{"compound": "β-Si3N4(0001) with 6.0 NH2 and 6.0 NH per nm²", "system": "reaction N-H* + Ti(OiPr)4 → N-Ti(OiPr)3* + iPrOH (first ligand exchange), 1.50 nm² cell", "method": "RPBE//r²SCAN+rVV10", "remark": "r2SCAN+rVV10 missed its lab check on barriers", "activation energy with respect to the adsorbed reactant [eV]": 1.10, "E_TS − E(separated reactants) [eV]": 2.04, "E_b,rev referenced to the adsorbed products [eV]": 0.39, "overall energy barrier including desorption (largest rise from any state to a later one) [eV]": 2.04}
{"compound": "trigonal Ta2C", "space_group": "P-3m1", "system": "interstitial W (W(i)) diffusion", "method": "r2SCAN", "Bader charge of W in the lowest-energy configuration [e]": -1.25, "magnetic moment of W in the lowest-energy state [μ_B]": 0.0, "relaxation volume in the lowest-energy state [Å^3]": 24.2, "nearest tungsten-carbon separation in the lowest-energy state [angstrom]": 2.41, "nearest tungsten-tantalum separation in the lowest-energy state [angstrom]": 2.43}
{"compound": "2H-AlN", "system": "Ni in an interstitial position (Ni(i)), isotropic average, defect density 1e20 cm-3, +2 charge state, 2 unpaired spins, electron-phonon scattering not included", "method": "r²SCAN + T-matrix and Boltzmann transport", "remark": "this method missed its lab check on dopants that give free carriers; the defect's scattering is probably a little low; leaves out scattering by the defect's spin or reorientation", "relative lowering of the 300 K lattice thermal conductivity [%]": 55, "increase in thermal resistivity at room temperature [m K/kW]": 3.6}
{"compound": "(10-10) surface of LaCl3", "system": "reaction La* + 3 Cl* + 3 Hacac(g) → La vacancy + La(acac)3(g) + 3 HCl(g) at a top La atom (originally bonded to 8 Cl), in-plane supercell area: 1.96 nm2", "method": "HSE06-D3(BJ)//r²SCAN+rVV10", "remark": "r2SCAN+rVV10 missed its lab check on which materials etch", "overall reaction energy per atom removed [eV]": 4.34}
{"compound": "Si(CH3)3(OC(CF3)(CHC(CF3)(O))) on Ru(0001)", "method": "RPBE//rev-vdW-DF2", "remark": "the same calculation in rev-vdW-DF2 missed its lab check", "energy of adsorption (negative = exothermic) [eV]": 0.20, "E_f vs. CH4(g), SiH4(g), H2O(g), HF(g) and H2(g) [eV]": 12.30}
{"compound": "an O vacancy holding two H in amorphous In-Zn oxide (In:Zn = 1:2)", "method": "HSE06", "remark": "a learned potential made the glass; not checked against measurements; the RPA puts such levels lower in energy", "site-to-site variation (standard deviation) of the +2/0 defect level [eV]": 0.17, "σ of ε(+2/0) over sites, after any downhill hop at each charge [eV]": 0.17}
{"compound": "surface vacancy defect (V_Mo) on BCC molybdenum (321)", "system": "surface reconstruction not considered", "method": "r2SCAN", "remark": "this method missed its lab check on pure metals' adatoms", "migration energy E_m for motion along [-111] [eV]": 1.07, "sum of the formation and migration energies for diffusion along [-111] [eV]": 1.64}
{"compound": "second intermediate in the aqueous cleavage of the Si-Si bond of Si(OH)-Si at a corner of a ten-atom cage cut from silicon and capped with H, as on a (111) face (a cluster model of silicon) by F⁻", "system": "3 further explicit waters, etchant at 1 mol/L, associative path; at this point: with the bond broken and a new group on the center", "method": "B3LYP-D4/C-PCM", "length of the Si–Si bond to the leaving group [angstrom]": 3.888, "Si–F bond distance (new bond) [angstrom]": 1.658, "∠(new bond, bond to LG) [°]": 176}